DFT results

Compound  Space group  System  Functional  Substitution energy [eV]
intermetallic HfNbCr$_4$  F$\bar{4}$3m  Cr-site Mn, substituted fraction x = 1/16  PBEsol  -0.24